Formula, System, Functional, Remark, Result
"aqueous cleavage of the Ge-Ge bond of Ge(OH)2-Ge on an edge of a ten-atom cage cut from germanium and capped with H, as on a (100) face (a cluster model of germanium) by HF2⁻", "1 M etchant, 3 more waters treated explicitly, associative channel", PBE0-D3(BJ)/SMD//B3LYP-D4, this method missed its lab check; ωB97M-V's barriers for Ge and SiGe are far above those from measured etch rates, "Gibbs energy barrier at 25 °C (largest rise from the reactants or any minimum reached first) 113.1 kJ/mol; log10 of the Eyring rate per bond in s⁻¹ (25 °C, 1 mol/L of etchant) -7.0"
wet OH⁻ etch of the Si-O bond of SiF3-OAl(OH)3⁻ (Al-silicate cluster), "1 M etchant, 3 more waters treated explicitly, associative channel", ωB97M-V/C-PCM//B3LYP-D4, "this method missed its lab check; continuum solvation is poor at so high a charge; the metal has fewer neighbors than in many solids, so may react far more easily than its film; the metal may hold too few waters; forms with a further bridge, which can be much lower, were left out", "Gibbs energy barrier at 25 °C (largest rise from the reactants or any minimum reached first) 66.4 kJ/mol; log10 of the Eyring rate per bond in s⁻¹ (25 °C, 1 mol/L of etchant) 1.2"
"aqueous Zr(OH)2F-OZr(OH)3 + HF + H3O⁺ reaction (Zr–O cleavage, ZrO2 cluster model)", "3 more waters included explicitly, 1 mol dm⁻³ etchant with its components already associated, metal first takes up the new ligand", r2SCAN-D4/SMD//B3LYP-D4, "this method missed its lab check; the metal has fewer neighbors than in many solids, so may react far more easily than its film; the metal may hold too few waters; ωB97M-V's barriers on metals are below measured ones; forms with a further bridge, which can be much lower, were left out", "Gibbs energy barrier at 25 °C (largest rise from the reactants or any minimum reached first) 47.2 kJ/mol; log10 of the Eyring rate per bond in s⁻¹ (25 °C, 1 mol/L of preassociated etchant) 4.5"
HF2⁻-induced cleavage of the Si-C bond of SiF3-CH2OH in water (cluster model of an as-deposited or plasma-treated low-k film), "1 M etchant, 3 more waters treated explicitly, associative channel", ωB97M-V/SMD//B3LYP-D4, this method missed its lab check, "Gibbs energy barrier at 25 °C (largest rise from the reactants or any minimum reached first) 105.0 kJ/mol; log10 of the Eyring rate per bond in s⁻¹ (25 °C, 1 mol/L of etchant) -5.6; log10 of the second-order Eyring rate constant per bond in L mol⁻¹ s⁻¹ (25 °C, dilute limit) -1.8"
the aqueous oxidation of the Si-Si bond of Si(BH3⁻)(SiH3)(OH)-SiH3 (a cluster model of silicon with boron) by peracetic acid, "3 further explicit waters, etchant at 1 mol/L, one-step oxidation", ωB97M-V/SMD//B3LYP-D4, this method missed its lab check, "Gibbs energy barrier at 25 °C (largest rise from the reactants or any minimum reached first) 94.7 kJ/mol; log10 of the Eyring rate per bond in s⁻¹ (25 °C, 1 mol/L of etchant) -3.8; log10 of the second-order Eyring rate constant per bond in L mol⁻¹ s⁻¹ (25 °C, dilute limit) -3.8"
aqueous cleavage of the Si-As bond of SiF3-AsH2 (a cluster model of arsenic-doped silicon) by HF, "3 additional explicit waters, etchant concentration 1 mol/L, associative mechanism, alternative to the lowest-energy path located", LC-ωPBE-D3(BJ)/SMD//B3LYP-D4, this method missed its lab check; a structure keeps a stray imaginary mode, Gibbs energy barrier at 25 °C (largest rise from the reactants or any minimum reached first) 38.1 kJ/mol
F⁻-mediated scission of the B–N bond in B(NH2)2–NHB(NH2)2 in water (boron nitride cluster model), "1 M etchant, 3 more waters treated explicitly, associative channel", PBE0-D3(BJ)/SMD//B3LYP-D4, this method missed its lab check, "Gibbs energy barrier at 25 °C (largest rise from the reactants or any minimum reached first) 118.4 kJ/mol; log10 of the Eyring rate per bond in s⁻¹ (25 °C, 1 mol/L of etchant) -7.9"
aqueous reaction of the OH⁻ ion with SnF3–OSi(OH)3 (a molecular model of tin silicate) to cleave the Sn–O linkage, "hydrolysis reaction, 3 additional explicit waters, etchant concentration 1 mol/L", PBE0-D3(BJ)/SMD//B3LYP-D4, "this method missed its lab check; the metal has fewer neighbors than in many solids, so may react far more easily than its film; the metal may hold too few waters; ωB97M-V's barriers on metals are below measured ones; forms with a further bridge, which can be much lower, were left out", "Gibbs energy barrier at 25 °C (largest rise from the reactants or any minimum reached first) 46.8 kJ/mol; log10 of the Eyring rate per bond in s⁻¹ (25 °C, 1 mol/L of etchant) 4.6"
aqueous oxidation of the Si-Si bond of Si(NH2)3-SiH3 (a cluster model of silicon-rich nitride) by H2O2, multistep oxidation in 1 M etchant with 3 extra explicit solvent waters, PBE0-D3(BJ)/SMD//B3LYP-D4, this method missed its lab check, "Gibbs energy barrier at 25 °C (largest rise from the reactants or any minimum reached first) 46.9 kJ/mol; log10 of the Eyring rate per bond in s⁻¹ (25 °C, 1 mol/L of etchant) 4.6"
"acetic-acid-assisted hydrolysis of the Si-O bond in Si(OSiH3)2F-OSiH3, a cluster model of SiO2, in aqueous solution", "3 additional explicit waters, etchant concentration 1 mol/L, associative mechanism, alternative to the lowest-energy path located", ωB97M-V/SMD//B3LYP-D4, this method missed its lab check, Gibbs energy barrier at 25 °C (largest rise from the reactants or any minimum reached first) 66.4 kJ/mol
F⁻-mediated splitting of ScF2(H2O)-NHSc(OH)2(H2O) (ScN model cluster) at its Sc–N bond under aqueous conditions, "1 M etchant, 3 more waters treated explicitly, bond from the metal to the incoming group forms first", ωB97M-V/SMD//B3LYP-D4, "this method missed its lab check; the metal has fewer neighbors than in many solids, so may react far more easily than its film; the metal may hold too few waters; ωB97M-V's barriers on metals are below measured ones; forms with a further bridge, which can be much lower, were left out", "Gibbs energy barrier at 25 °C (largest rise from the reactants or any minimum reached first) 47.2 kJ/mol; log10 of the Eyring rate per bond in s⁻¹ (25 °C, 1 mol/L of etchant) 4.5"
aqueous cleavage of the Si-P bond of SiH2(OH)-PH2 (a cluster model of phosphorus-doped silicon) by OH⁻ with N(CH3)4⁺, "1 M pre-complexed etchant, +3 explicit H2O, associative route", ωB97M-V/SMD//B3LYP-D4, this method missed its lab check, "Gibbs energy barrier at 25 °C (largest rise from the reactants or any minimum reached first) 53.3 kJ/mol; log10 of the Eyring rate per bond in s⁻¹ (25 °C, 1 mol/L of preassociated etchant) 3.5"
"H3O⁺-promoted hydrolysis in water of the Sc-O bond in Sc(OH)2(H2O)-OSi(OH)3, a cluster model of scandium silicate", "hydrolysis reaction, 3 additional explicit waters, etchant concentration 1 mol/L", ωB97M-V/C-PCM//B3LYP-D4, "this method missed its lab check; the metal has fewer neighbors than in many solids, so may react far more easily than its film; the metal may hold too few waters; ωB97M-V's barriers on metals are below measured ones; forms with a further bridge, which can be much lower, were left out", "Gibbs energy barrier at 25 °C (largest rise from the reactants or any minimum reached first) 64.5 kJ/mol; log10 of the Eyring rate per bond in s⁻¹ (25 °C, 1 mol/L of etchant) 1.5"
aqueous cleavage of the Si-O bond of Si(OH)3-OC(O)CH3 (a cluster model of deposited SiO2) by F⁻, "1 M etchant, 3 more waters treated explicitly, associative channel", LC-ωPBE-D3(BJ)/SMD//B3LYP-D4, this method missed its lab check, "Gibbs energy barrier at 25 °C (largest rise from the reactants or any minimum reached first) 35.7 kJ/mol; log10 of the Eyring rate per bond in s⁻¹ (25 °C, 1 mol/L of etchant) 6.5"
"Si-N bond breaking by H2O (H3PO4-assisted, aqueous, Si3N4 cluster model Si(NHSiH3)2(NH2)-NH2)", "1 M etchant, 3 more waters treated explicitly, associative channel", LC-ωPBE-D3(BJ)/SMD//B3LYP-D4, this method missed its lab check; another of the molecules may react from a side branch more easily; ωB97M-V's Si-N barriers are far below those from measured etch rates, "Gibbs energy barrier at 25 °C (largest rise from the reactants or any minimum reached first) 50.0 kJ/mol; log10 of the Eyring rate per bond in s⁻¹ (25 °C, 1 mol/L of etchant) 4.0"
the aqueous cleavage of the Si-O bond of Si(CH3)(OH)2-OSiH3 (a cluster model of a low-k organosilicate) by OH⁻, "6 further explicit waters, etchant at 1 mol/L, associative path", ωB97M-V/C-PCM//B3LYP-D4, this method missed its lab check, "Gibbs energy barrier at 25 °C (largest rise from the reactants or any minimum reached first) 57.4 kJ/mol; log10 of the Eyring rate per bond in s⁻¹ (25 °C, 1 mol/L of etchant) 2.7"
aqueous cleavage of the Si-H bond of Si(CH3)3-H (a cluster model of hydrogen-rich SiC or SiCO) by F⁻, "1 M etchant, 3 more waters treated explicitly, associative channel", ωB97M-V/C-PCM//B3LYP-D4, this method missed its lab check, "Gibbs energy barrier at 25 °C (largest rise from the reactants or any minimum reached first) 104.3 kJ/mol; log10 of the Eyring rate per bond in s⁻¹ (25 °C, 1 mol/L of etchant) -5.5"
"attack by H2O2, with retention of its O–O bond, that ruptures the Sc–O bond of a ScCl2(H2O)-OSc(OH)2(H2O) cluster representing Sc2O3 in aqueous medium", "with 3 more explicit water molecules and 1 mol dm⁻³ etchant, entering group attaches to the metal first, not the most favourable route found", ωB97M-V/SMD//B3LYP-D4, "this method missed its lab check; the metal has fewer neighbors than in many solids, so may react far more easily than its film; the metal may hold too few waters; ωB97M-V's barriers on metals are below measured ones; forms with a further bridge, which can be much lower, were left out", Gibbs energy barrier at 25 °C (largest rise from the reactants or any minimum reached first) 62.8 kJ/mol
the aqueous cleavage of the Si-Si bond of SiH(NH2)2-SiH3 (a cluster model of silicon-rich nitride) by water, "3 further explicit waters, in pure water, associative path", ωB97M-V/SMD//B3LYP-D4, this method missed its lab check, "Gibbs energy barrier at 25 °C (largest rise from the reactants or any minimum reached first) 74.7 kJ/mol; log10 of the Eyring rate per bond in s⁻¹ (25 °C, in pure water) -0.3"
Zr-O bond-breaking reaction in wet etching of Zr silicate by aqueous H3PO4 (cluster model Zr(OSiH3)2(OH)-OSiH3), "with 3 more explicit water molecules and 1 mol dm⁻³ etchant, entering group attaches to the metal first, not the most favourable route found", ωB97M-V/C-PCM//B3LYP-D4, "this method missed its lab check; rough, as a constrained structure stands in for a saddle; the metal has fewer neighbors than in many solids, so may react far more easily than its film; the metal may hold too few waters; ωB97M-V's barriers on metals are below measured ones; forms with a further bridge, which can be much lower, were left out", Gibbs energy barrier at 25 °C (largest rise from the reactants or any minimum reached first) 67.4 kJ/mol
aqueous-phase Si-N cleavage by HF + HCl in Si(NH2)(OH)2-NH2 (SiN cluster model), "3 explicit H2O added, c(etchant) = 1 mol/L, etchant parts already associated, a second alternative to the lowest path, associative", r2SCAN-D4/SMD//B3LYP-D4, this method missed its lab check; ωB97M-V's Si-N barriers are far below those from measured etch rates, Gibbs energy barrier at 25 °C (largest rise from the reactants or any minimum reached first) 46.8 kJ/mol
wet-etch step in which H3PO4 in water breaks the Ge-O bond of the GeO2 cluster model Ge(OGeH3)(OH)2-OGeH3, "1 M etchant, 3 more waters treated explicitly, associative channel", ωB97M-V/SMD//B3LYP-D4, this method missed its lab check, "Gibbs energy barrier at 25 °C (largest rise from the reactants or any minimum reached first) 30.1 kJ/mol; log10 of the Eyring rate per bond in s⁻¹ (25 °C, 1 mol/L of etchant) 7.5; log10 of the second-order Eyring rate constant per bond in L mol⁻¹ s⁻¹ (25 °C, dilute limit) 7.5"
aqueous-phase reaction of H3PO4 with the cyclic silicon nitride cluster SiF2NH(SiH2NH)3 that breaks the Si–N bond of SiF2-NH, "3 additional explicit waters, etchant concentration 1 mol/L, associative mechanism, alternative to the lowest-energy path located", ωB97M-V/C-PCM//B3LYP-D4, this method missed its lab check; ωB97M-V's Si-N barriers are far below those from measured etch rates, Gibbs energy barrier at 25 °C (largest rise from the reactants or any minimum reached first) 46.0 kJ/mol
the aqueous oxidation of the Si-Si bond of SiH3-SiH3 (a cluster model of silicon) by HO2⁻, "no further explicit waters, etchant at 1 mol/L, multistep oxidation", LC-ωPBE-D3(BJ)/SMD//B3LYP-D4, this method missed its lab check; with so few waters the barrier may be far off, "Gibbs energy barrier at 25 °C (largest rise from the reactants or any minimum reached first) 38.9 kJ/mol; log10 of the Eyring rate per bond in s⁻¹ (25 °C, 1 mol/L of etchant) 6.0"
breaking of the Si-O bond of Si(OH)3-OH by acid hydrolysis with H3O⁺ as the aqueous etchant, "6 additional explicit waters, etchant concentration 1 mol/L, associative mechanism, alternative to the lowest-energy path located", ωB97M-V/SMD//B3LYP-D4, "this method missed its lab check; probably too high, as the hydronium must stay beside the bond", Gibbs energy barrier at 25 °C (largest rise from the reactants or any minimum reached first) 63.9 kJ/mol
"Si(OH)2F–CH3 + HF·H3O⁺ (aqueous Si–C cleavage, low-k OSG cluster model)", "associative route in 1 M pre-associated etchant with 3 extra explicit solvent waters, an alternative to the lowest-lying route located", ωB97M-V/SMD//B3LYP-D4, this method missed its lab check, Gibbs energy barrier at 25 °C (largest rise from the reactants or any minimum reached first) 153.5 kJ/mol
H3O⁺ acid hydrolysis of the Si-H bond in SiH2(SiH3)-H in aqueous solution (Si cluster model), "3 additional explicit water molecules, 1 M etchant, direct pathway without adduct formation", DLPNO-CCSD(T)/CBS//B3LYP-D4 plus ωB97M-V/SMD solvation, "this method missed its lab check; probably too high, as the hydronium must stay beside the bond", "Gibbs energy barrier at 25 °C (largest rise from the reactants or any minimum reached first) 142.7 kJ/mol; log10 of the Eyring rate per bond in s⁻¹ (25 °C, 1 mol/L of etchant) -12.2"
the aqueous cleavage of the Si-O bond of Si(OH)3-OH by H3PO4 with H3O⁺, "3 further explicit waters, etchant at 1 mol/L, its parts already together, an alternative to the lowest path found, associative path", LC-ωPBE-D3(BJ)/SMD//B3LYP-D4, this method missed its lab check, Gibbs energy barrier at 25 °C (largest rise from the reactants or any minimum reached first) 67.1 kJ/mol
the aqueous cleavage of the Ti-O bond of TiF3-OTi(OH)3 (a cluster model of TiO2) by H3PO4, "3 further explicit waters, etchant at 1 mol/L, an alternative to the lowest path found, a path on which the metal first binds the new group", PBE0-D3(BJ)/SMD//B3LYP-D4, "this method missed its lab check; the metal has fewer neighbors than in many solids, so may react far more easily than its film; the metal may hold too few waters; ωB97M-V's barriers on metals are below measured ones; forms with a further bridge, which can be much lower, were left out", Gibbs energy barrier at 25 °C (largest rise from the reactants or any minimum reached first) 55.1 kJ/mol
the aqueous cleavage of the Si-O bond of SiF3-OSi(OH)3 (a cluster model of SiO2) by HF, "4 further explicit waters, etchant at 1 mol/L, associative path", PBE0-D3(BJ)/SMD//B3LYP-D4, this method missed its lab check, "Gibbs energy barrier at 25 °C (largest rise from the reactants or any minimum reached first) 29.7 kJ/mol; log10 of the Eyring rate per bond in s⁻¹ (25 °C, 1 mol/L of etchant) 7.6"
"cluster-model (Si10, H-capped, (100)-like) edge SiH2-Si bond under oxidation by peracetic acid (PAA) with HF in aqueous solution", "multi-step oxidation pathway, 3 extra explicit waters, 1 mol L⁻¹ pre-associated etchant", PBE0-D3(BJ)/SMD//B3LYP-D4, this method missed its lab check, "Gibbs energy barrier at 25 °C (largest rise from the reactants or any minimum reached first) 111.0 kJ/mol; log10 of the Eyring rate per bond in s⁻¹ (25 °C, 1 mol/L of preassociated etchant) -6.7"
reaction of the WO3 model cluster WO2(OH)-OWO2OH with two molecules of HF in water that breaks the W–O bond, "extra explicit H2O: 3, etchant: 1 M and pre-associated, path: alternative to the lowest found, first step: metal binds the incoming group", ωB97M-V/C-PCM//B3LYP-D4, "this method missed its lab check; rough, as a constrained structure stands in for a saddle; the metal has fewer neighbors than in many solids, so may react far more easily than its film; the metal may hold too few waters; ωB97M-V's barriers on metals are below measured ones; forms with a further bridge, which can be much lower, were left out", Gibbs energy barrier at 25 °C (largest rise from the reactants or any minimum reached first) 61.5 kJ/mol